Calculated properties

| Formula | Case | Method | Remark | log10 of the equilibrium fractional coverage by the intact molecule at 250 °C, ignoring reactions |
|---|---|---|---|---|
| amorphous SiO₂ with 4.1×10¹⁴ OH/cm² | W(CO)6 adsorbed, surface cell area 1.45 nm², p = 10 Pa | transition-state theory on optB88-vdW//r2SCAN+rVV10 | not checked against measurements; one patch of a glass that a learned potential made; the slab has a lower form | -5.4 |